DFT-r2SCAN predicts that neutral Cᵢ in TiNi₂Al₅ [#139] (32-atom cell) has a density of states N(E) averaged over approximately E_F ± 0.4 eV of 0.302 states/eV per atom. DFT-PBEsol predicts that TaWMo2N4 [C2] has a density of states N(E) averaged over approximately E_F ± 0.4 eV of 0.504 states/eV per atom. DFT-PBEsol predicts that ZnTaF₆ [#71] (remark: doubtful: the average over energy may be far from the value at the Fermi level itself, and can even change the other way) has a density of states N(E) averaged over approximately E_F ± 0.4 eV of 1.025 states/eV per atom. DFT-HSE06 gives Ce_{Ti} (6-fold site) in ε-titanium monoxide (11.1% Ce) (remark: doubtful: the average over energy may be far from the value at the Fermi level itself, and can even change the other way) a density of states N(E) averaged over approximately E_F ± 0.4 eV of 0.090 states/eV per atom. DFT-HSE06 predicts that a neutral F interstitial in CaBi2RuO6 [R3] (30-atom cell) has a density of states N(E) averaged over approximately E_F ± 0.4 eV of 0.013 states/eV per atom, a net μ_spin per cell of 7 Bohr magnetons and a largest on-site spin moment of 1.731 Bohr magnetons. rVV10 predicts that Ta₃MoVSe₁₀ [#160] has a density of states N(E) averaged over approximately E_F ± 0.4 eV of 0.519 states/eV per atom, a spin polarization near E_F of -5.75 % and a largest on-site spin moment of 0.983 Bohr magnetons. rMS-RPBEl predicts that CoNiPt₂ [#123] has a density of states N(E) averaged over approximately E_F ± 0.4 eV of 0.834 states/eV per atom, a spin polarization near E_F of -38.25 % and a largest on-site spin moment of 2.092 Bohr magnetons. DFT-PBEsol predicts that neutral La_{Au} in LaAuGa₂ [#166] (32-atom cell) has a density of states N(E) averaged over approximately E_F ± 0.4 eV of 0.469 states/eV per atom. DFT-PBEsol gives TiRh₆Al₅ [#65] a density of states N(E) averaged over approximately E_F ± 0.4 eV of 0.497 states/eV per atom. DFT-PBEsol predicts that a neutral Al-on-Co antisite (site 1 of 2) in Co2NiAl [I-4m2] (32-atom cell) has a density of states N(E) averaged over approximately E_F ± 0.4 eV of 1.037 states/eV per atom, a spin polarization near E_F of -48.35 %, a net μ_spin per cell of 18.39 Bohr magnetons and a largest on-site spin moment of 1.353 Bohr magnetons. DFT-HSE06 gives neutral V_{Nb} in Ti₃Nb₂Al₂ [#166] (28-atom cell) a density of states N(E) averaged over approximately E_F ± 0.4 eV of 0.669 states/eV per atom. DFT-r2SCAN predicts that neutral V_{Zr} in Zr₆CN₂ [#162] (27-atom cell) has a density of states N(E) averaged over approximately E_F ± 0.4 eV of 0.722 states/eV per atom.